compound & space group & system & method & remark & result \\
\hline
Ti2AlN & P63/mmc & interstitial H, under 1 bar of H2, if no compound forms & PBEsol on rescaled r2SCAN geometries & not checked against measurements & log10 of the hydrogen solubility (atoms per host atom) at 100 °C -2.4; log10 of the hydrogen solubility (atoms per host atom) at 400 °C -3.0; log10 of the hydrogen solubility (atoms per host atom) at 800 °C -3.1 \\
Mo & Im$\bar{3}$m & vacancy-trapped hydrogen, vacancies in thermal equilibrium, H$_{2}$ partial pressure of 1 bar, neglecting compound formation & PBEsol on rescaled r2SCAN geometries & not checked against measurements & log10 of the hydrogen solubility (atoms per host atom) at 100 °C -33.9; log10 of the hydrogen solubility (atoms per host atom) at 400 °C -19.7; log10 of the hydrogen solubility (atoms per host atom) at 800 °C -13.0 \\
ScAl & Pm-3m & interstitial H, under 1 bar of H2, if no compound forms & r2SCAN+rVV10 on rescaled r2SCAN geometries & not checked against measurements & log10 of the hydrogen solubility (atoms per host atom) at 100 °C -5.3; log10 of the hydrogen solubility (atoms per host atom) at 400 °C -4.3; log10 of the hydrogen solubility (atoms per host atom) at 800 °C -3.8 \\
OsAl & Pm$\bar{3}$m & hydrogen in an interstitial position (H$_\text{i}$), 1 bar H$_{2}$ atmosphere, in the absence of compound formation & RPBE on rescaled r2SCAN geometries & not checked against measurements & log10 of the hydrogen solubility (atoms per host atom) at 100 °C -13.3; log10 of the hydrogen solubility (atoms per host atom) at 400 °C -8.6; log10 of the hydrogen solubility (atoms per host atom) at 800 °C -6.5 \\
Ir & Fm-3m & H trapped at a vacancy, vacancies in equilibrium, under 1 bar of H2, if no compound forms & RPBE on rescaled r2SCAN geometries & not checked against measurements & log10 of the hydrogen solubility (atoms per host atom) at 100 °C -25.3; log10 of the hydrogen solubility (atoms per host atom) at 400 °C -15.2; log10 of the hydrogen solubility (atoms per host atom) at 800 °C -10.4 \\
W & Pm-3n & H trapped at a vacancy, the lowest of the inequivalent W sites, vacancies in equilibrium, under 1 bar of H2, if no compound forms & r2SCAN+rVV10 on rescaled r2SCAN geometries & not checked against measurements & log10 of the hydrogen solubility (atoms per host atom) at 100 °C -49.4; log10 of the hydrogen solubility (atoms per host atom) at 400 °C -28.6; log10 of the hydrogen solubility (atoms per host atom) at 800 °C -18.9 \\
Pd & Fm$\bar{3}$m & vacancy-trapped hydrogen, vacancies in thermal equilibrium, H$_{2}$ partial pressure of 1 bar, neglecting compound formation & RPBE on rescaled r2SCAN geometries & not checked against measurements; run without spin, though r2SCAN would give the crystal moments & log10 of the hydrogen solubility (atoms per host atom) at 100 °C -14.4; log10 of the hydrogen solubility (atoms per host atom) at 400 °C -9.1; log10 of the hydrogen solubility (atoms per host atom) at 800 °C -6.6 \\
Os & P6$_{3}$/mmc & vacancy-trapped hydrogen, vacancies in thermal equilibrium, H$_{2}$ partial pressure of 1 bar, neglecting compound formation & PBEsol on rescaled r2SCAN geometries & not checked against measurements & log10 of the hydrogen solubility (atoms per host atom) at 100 °C -48.0; log10 of the hydrogen solubility (atoms per host atom) at 400 °C -28.0; log10 of the hydrogen solubility (atoms per host atom) at 800 °C -18.7 \\
V & Im$\bar{3}$m & hydrogen in an interstitial position (H$_\text{i}$), 1 bar H$_{2}$ atmosphere, in the absence of compound formation & PBEsol on rescaled r2SCAN geometries & run without spin, though r2SCAN would give the crystal moments; beyond the dilute limit, so only a formal value & log10 of the hydrogen solubility (atoms per host atom) at 100 °C 3.2; log10 of the hydrogen solubility (atoms per host atom) at 400 °C 0.5; log10 of the hydrogen solubility (atoms per host atom) at 800 °C -0.8 \\
Hf & P6$_{3}$/mmc & vacancy-trapped hydrogen, vacancies in thermal equilibrium, H$_{2}$ partial pressure of 1 bar, neglecting compound formation & DFT-r2SCAN & not checked against measurements & log10 of the hydrogen solubility (atoms per host atom) at 100 °C -25.1; log10 of the hydrogen solubility (atoms per host atom) at 400 °C -15.1; log10 of the hydrogen solubility (atoms per host atom) at 800 °C -10.5 \\
TiSi & Pnma & hydrogen in an interstitial position (H$_\text{i}$), 1 bar H$_{2}$ atmosphere, in the absence of compound formation & DFT-r2SCAN & not checked against measurements & log10 of the hydrogen solubility (atoms per host atom) at 100 °C -6.6; log10 of the hydrogen solubility (atoms per host atom) at 400 °C -5.3; log10 of the hydrogen solubility (atoms per host atom) at 800 °C -4.7 \\
V$_{2}$N & P$\bar{3}$1m & hydrogen in an interstitial position (H$_\text{i}$), 1 bar H$_{2}$ atmosphere, in the absence of compound formation & PBEsol on rescaled r2SCAN geometries & not checked against measurements & log10 of the hydrogen solubility (atoms per host atom) at 400 °C -2.0; log10 of the hydrogen solubility (atoms per host atom) at 800 °C -2.7 \\
Pt & Fm-3m & interstitial H, under 1 bar of H2, if no compound forms & r2SCAN+rVV10 on rescaled r2SCAN geometries & run without spin, though r2SCAN would give the crystal moments & log10 of the hydrogen solubility (atoms per host atom) at 100 °C -9.9; log10 of the hydrogen solubility (atoms per host atom) at 400 °C -6.6; log10 of the hydrogen solubility (atoms per host atom) at 800 °C -4.9 \\
IrAl & Pm$\bar{3}$m & hydrogen in an interstitial position (H$_\text{i}$), 1 bar H$_{2}$ atmosphere, in the absence of compound formation & PBEsol on rescaled r2SCAN geometries & not checked against measurements; the real crystal is probably full of vacancies, unlike this ideal one & log10 of the hydrogen solubility (atoms per host atom) at 100 °C -22.4; log10 of the hydrogen solubility (atoms per host atom) at 400 °C -13.9; log10 of the hydrogen solubility (atoms per host atom) at 800 °C -9.9 \\
RuO$_{2}$ & P4$_{2}$/mnm & hydrogen in an interstitial position (H$_\text{i}$), 1 bar H$_{2}$ atmosphere, in the absence of compound formation & r2SCAN+rVV10 on rescaled r2SCAN geometries & not checked against measurements; run without spin, though r2SCAN would give the crystal moments; beyond the dilute limit, so only a formal value & log10 of the hydrogen solubility (atoms per host atom) at 100 °C -1.6 \\
MoN & Pnma & interstitial H, under 1 bar of H2, if no compound forms & PBEsol on rescaled r2SCAN geometries & not checked against measurements; the defect's cell may have distorted, which slightly raises its energy & log10 of the hydrogen solubility (atoms per host atom) at 100 °C -30.1; log10 of the hydrogen solubility (atoms per host atom) at 400 °C -18.3; log10 of the hydrogen solubility (atoms per host atom) at 800 °C -12.9 \\